Computed values

Within r²SCAN, WCa₂SrN₄ [Pmn2₁] is found to have an elastic constant (C11) of 142 GPa, an elastic constant (C12) of 98.3 GPa, an elastic constant (C13) of 81.1 GPa, an elastic constant (C22) of 123 GPa, an elastic constant (C23) of 62.7 GPa and an elastic constant (C33) of 82.3 GPa.

Within r2SCAN+U and HSE06, V₃FeO₈ [Cm] is found to have an elastic constant (C46) of -2.4 GPa.

SbB₂O₄F [P3₂] was studied in r²SCAN, where its elastic constant (C11) equals 137 GPa, its elastic constant (C12) equals 33.3 GPa, its elastic constant (C13) equals 41.7 GPa, its elastic constant (C33) equals 217 GPa, its elastic constant (C44) equals 51.8 GPa and its elastic constant (C14) equals -3.3 GPa.

SnGa₂MgO₆ [R3] was studied in r²SCAN, where its elastic constant (C11) equals 346 GPa, its elastic constant (C12) equals 155 GPa, its elastic constant (C13) equals 110 GPa, its elastic constant (C33) equals 308 GPa, its elastic constant (C44) equals 79.7 GPa and its elastic constant (C14) equals 17.7 GPa.

Within r2SCAN+rVV10 and HSE06, GdKGeS₄ [P2₁] is found to have an elastic constant (C46) of 0.3 GPa.

Ni2GaSbO6 [R3] was studied in r2SCAN+U and HSE06, where its elastic constant (C15) equals 11.3 GPa.

Bi₃TeO₉B [P6₃] was studied in r²SCAN, where its elastic constant (C11) equals 127 GPa, its elastic constant (C12) equals 37.6 GPa, its elastic constant (C13) equals 51.3 GPa, its elastic constant (C33) equals 100 GPa and its elastic constant (C44) equals 36.9 GPa.

MnMg₄Se₅ [I4̄] was studied in r2SCAN+rVV10 and HSE06, where its elastic constant (C16) equals 7.3 GPa.

SnSrLi₂S₄ [I4̄2m] was studied in r²SCAN, where its elastic constant (C11) equals 85.5 GPa, its elastic constant (C12) equals 27.0 GPa, its elastic constant (C13) equals 28.5 GPa, its elastic constant (C33) equals 47.8 GPa, its elastic constant (C44) equals 22.0 GPa and its elastic constant (C66) equals 23.5 GPa.

Within r²SCAN, CaZnOS [Cmc21] is found to have an elastic constant (C11) of 145 GPa, an elastic constant (C12) of 62.7 GPa, an elastic constant (C13) of 34.5 GPa, an elastic constant (C22) of 124 GPa, an elastic constant (C23) of 46.1 GPa and an elastic constant (C33) of 145 GPa.

Within r2SCAN+rVV10 and r2SCAN, AgMg2GaTe4 [I-42m] is found to have an elastic constant (C11) of 55.5 GPa, an elastic constant (C12) of 37.2 GPa, an elastic constant (C13) of 37.2 GPa, an elastic constant (C33) of 53.7 GPa, an elastic constant (C44) of 19.7 GPa and an elastic constant (C66) of 21.1 GPa.

Ca2CuRh3O8 [Cm] was studied in PBEsol+U, where its elastic constant (C11) equals 196 GPa, its elastic constant (C12) equals 122 GPa, its elastic constant (C13) equals 77.2 GPa, its elastic constant (C22) equals 257 GPa, its elastic constant (C23) equals 86.1 GPa and its elastic constant (C33) equals 160 GPa.